First-principles data

crystal; symmetry; system; functional; calculated electronic band gap [eV]
orthorhombic PtRhO4; Cmmm; (010) face, d_slab = 9.7 Å; PBE; 0.00
rhombohedral GaAsP2Se6; R3; -; HSE06@PBE; 1.06